Calculated properties

Task: estimate the r2SCAN result for ordered TiGe0.5Si1.5 [C222, No. 21] (+5.4% shear strain between [010] and [001]).
Answer: mean nearest-neighbour distance 2.537 Å, min. Ti–1NN distance 2.553 Å and maximum distance from Ti to its first-shell neighbors 2.854 Å

Task: estimate the r2SCAN result for Pb2SnNb3O9 [P-3m1, No. 164].
Answer: volume 13 Å3/atom

Q: What does r2SCAN give for KErH2 [P-3m1, No. 164]?
A: The magnetization M is 0.8 μB per atom.

Task: estimate the r2SCAN result for Ga2PAs [Cm] (-3% biaxial strain in the (100) plane, other dimensions held).
Answer: hole effective mass (harmonic mean over directions) 0.213 m₀, strain-induced change in total energy 26.52 meV per atom and mean in-plane stress σ∥ (positive = tensile) -6.845 GPa

Task: estimate the PBEsol result for FeNiSe2 [P-3m1, No. 164].
Answer: enthalpy of formation -0.2 eV per atom

Task: estimate the PBEsol result for a sheet of ZrSeTe (on the lattice of MoSeTe).
Answer: D(E) averaged from about 0.2 eV below to about 0.2 eV above EF 1.243 states/eV per atom

Task: estimate the LDA result for Fe3Ni [Fm-3m] (at 3 GPa).
Answer: magnetization M 2.1 μB per atom

Q: What does PBE give for Nb5CN4 [R-3m]?
A: The enthalpy of formation is -0.9 eV per atom.

Q: What does optB86b-vdW give for zinc blende Si0.5Ge0.5?
A: The volume is 22 Å3/atom.

Q: What does PBE give for TaWMo2 [P2/m]?
A: The min. W–1NN distance is 2.756 Å and the maximum distance from W to its first-shell neighbors is 2.786 Å.

Task: estimate the PBE+U result for BaSrCrO4 [Pna21].
Answer: volume 17 Å3/atom

Task: estimate the r2SCAN result for Pb2HfTiO6 [I4mm, No. 107].
Answer: enthalpy of formation -2.7 eV per atom